Calculated properties

GGA-PBE predicts that As₂Cu₄S (P4/mmm, no. 123) has a density of states within about 0.2 eV of the Fermi level of 0.533 states/eV per atom.

GGA-PBEsol predicts that a 2D sheet of Se₂V (under an in-plane biaxial strain of +1%) (remark: not the ground state) has a density of states within about 0.2 eV of the Fermi level of 0.653 states/eV per atom, a spin polarisation near the Fermi level of -11.66 %, a largest spin moment on one atom of 0.381 μB, an energy relative to the unstrained cell of 1.650 meV/atom and a mean in-plane stress, positive in tension of 0.876 N/m.

GGA-PBE gives GeSi₂ (P6₃/mmc, no. 194) a density of states within about 0.2 eV of the Fermi level of 0.462 states/eV per atom.

GGA-PBE predicts that Pd₆ScTa (P4/mmm, no. 123) (+1.5% [110] uniaxial strain) (remark: doubtful) has a density of states within about 0.2 eV of the Fermi level of 0.249 states/eV per atom.

LAK predicts that B₂Mo (P6₃/mmc, no. 194) (biaxially strained by +4.5% in the (11-20) plane) has a density of states within about 0.2 eV of the Fermi level of 0.216 states/eV per atom.

LDA+SOC gives InLaSb (I4₁md, no. 109) (at p = 2 GPa) a density of states within about 0.2 eV of the Fermi level of 0.428 states/eV per atom.

GGA-PBE predicts that ThCr2Si2-type As₂LaPd₂ has a density of states within about 0.2 eV of the Fermi level of 0.341 states/eV per atom, a Drude plasma energy (mean over directions) of 4.062 eV, a Drude plasma energy (in the basal plane) of 3.653 eV, a Drude plasma energy (along c) of 4.776 eV, a resistivity times mean free path, ρλ (mean over directions) of 18.27 10⁻¹⁶ Ω m² and a resistivity times mean free path, ρλ (in the basal plane) of 22.81 10⁻¹⁶ Ω m².

r²SCAN gives L11 CuNi (remark: doubtful) a density of states within about 0.2 eV of the Fermi level of 0.808 states/eV per atom and a spin polarisation near the Fermi level of -54.97 %.

r²SCAN predicts that Fe₃MnPd₂Pt₂ (P4mm, no. 99) has a density of states within about 0.2 eV of the Fermi level of 0.595 states/eV per atom, a spin polarisation near the Fermi level of -54.96 % and a largest spin moment on one atom of 4.006 μB.

GGA-PBE predicts that Ba₂CuS₃ (P-6, no. 174) has a density of states within about 0.2 eV of the Fermi level of 0.667 states/eV per atom, a spin polarisation near the Fermi level of -40.03 % and a largest spin moment on one atom of 0.330 μB.

GGA-PBE gives Fe₃Sn₂V₃ (P-6m2, no. 187) (+1.5% [0001] uniaxial strain) a density of states within about 0.2 eV of the Fermi level of 0.838 states/eV per atom, a spin polarisation near the Fermi level of 8.75 %, a largest spin moment on one atom of 2.084 μB, an energy relative to the unstrained cell of 1.561 meV/atom and a uniaxial stress, positive in tension of 2.493 GPa.

GGA-PBE gives Co₇Cu (P4/mmm, no. 123) a density of states within about 0.2 eV of the Fermi level of 1.113 states/eV per atom, a spin polarisation near the Fermi level of -72.70 % and a largest spin moment on one atom of 1.735 μB.

GGA-PBEsol predicts that Fe₂HfO₆Pb (R32, no. 155) has a density of states within about 0.2 eV of the Fermi level of 0.452 states/eV per atom, a spin polarisation near the Fermi level of -78.30 % and a largest spin moment on one atom of 2.611 μB.

GGA-PBE gives CSn₇ (Cm, no. 8) a density of states within about 0.2 eV of the Fermi level of 0.289 states/eV per atom.

GGA-PBE predicts that Ag₂AuSb₃ (Fmm2, no. 42) (with the lattice vectors of AuAg₂In₃) (remark: doubtful) has a density of states within about 0.2 eV of the Fermi level of 0.413 states/eV per atom.

vdW-DF-cx gives Ag₆Mg (I4/mmm, no. 139) (uniaxially strained by +1% along [100], zero transverse strain) a density of states within about 0.2 eV of the Fermi level of 0.283 states/eV per atom, an energy relative to the unstrained cell of 0.616 meV/atom and a uniaxial stress, positive in tension of 1.155 GPa.

GGA-PBE gives a 2D sheet of HfSSe₃Sn (with the lattice vectors of HfTiSSe₃) a density of states within about 0.2 eV of the Fermi level of 0.179 states/eV per atom.

WC predicts that Ge₂TaZr (Pmm2, no. 25) (-2.4% [010] uniaxial strain) has a density of states within about 0.2 eV of the Fermi level of 0.578 states/eV per atom.

rVV10 predicts that Pt₃SSe₅ (P3m1, no. 156) (biaxially strained by +1% in the (0001) plane) has a density of states within about 0.2 eV of the Fermi level of 0.216 states/eV per atom.

GGA-PBEsol predicts that RuCoSi4 (R-3m) (at 20 GPa) (remark: doubtful: the average over energy may be far from the value at the Fermi level itself, and can even change the other way) has a density of states within about 0.2 eV of the Fermi level of 0.314 states/eV per atom.

RPBE predicts that AuNiSn₈ (C222, no. 21) has a density of states within about 0.2 eV of the Fermi level of 0.381 states/eV per atom.

GGA-PBEsol gives δ-AuSn (P6₃/mmc, no. 194) a density of states within about 0.2 eV of the Fermi level of 0.326 states/eV per atom and a mean Fermi velocity of 11.49 10⁵ m/s.

revPBE gives BiNaY (I4/mmm, no. 139) (-4.5% (001) biaxial strain, out-of-plane dimension fixed) a density of states within about 0.2 eV of the Fermi level of 0.557 states/eV per atom, an energy relative to the unstrained cell of 44.70 meV/atom and a mean in-plane stress, positive in tension of -5.491 GPa.

GGA-PBE predicts that Pd₂Si₃ (P-3m1, no. 164) has a density of states within about 0.2 eV of the Fermi level of 0.479 states/eV per atom.

PW91 predicts that TiZn (R-3m, no. 166) has a density of states within about 0.2 eV of the Fermi level of 0.719 states/eV per atom and a mean Fermi velocity of 3.673 10⁵ m/s.

r²SCAN gives hcp Cu a density of states within about 0.2 eV of the Fermi level of 0.309 states/eV per atom and a mean Fermi velocity of 10.40 10⁵ m/s.

GGA-PBEsol gives AsFeNa (P4/nmm, no. 129) (+2.4% (001) biaxial strain, out-of-plane dimension fixed) a density of states within about 0.2 eV of the Fermi level of 0.477 states/eV per atom, an energy relative to the unstrained cell of 8.828 meV/atom and a mean in-plane stress, positive in tension of 3.569 GPa.

DFT-LDA gives Au2CuIn (P4/mmm) (+3% biaxial strain in the (001) plane) a density of states within about 0.2 eV of the Fermi level of 0.293 states/eV per atom and a mean Fermi velocity of 11.57 10⁵ m/s.

AM05 predicts that MnTe (P63/mmc) (remark: doubtful) has a density of states within about 0.2 eV of the Fermi level of 0.378 states/eV per atom.

GGA-PBE gives AuIn₂Sn₂ (C2/m, no. 12) a density of states within about 0.2 eV of the Fermi level of 0.439 states/eV per atom.

SCAN predicts that ordered Sn₀.₅Si₁.₅GeC (P3m1, no. 156) has a density of states within about 0.2 eV of the Fermi level of 0.213 states/eV per atom.

DFT-LDA gives TaVCrC (P-3m1) (at 12 GPa) a density of states within about 0.2 eV of the Fermi level of 0.673 states/eV per atom.